DFT results

formula	system	theory	energy of substitution [eV]
D022 Al₃Nb	Pb_Nb defect, on 1 of 9 sublattice sites	PET-OMat-S (machine-learned potential)	4.39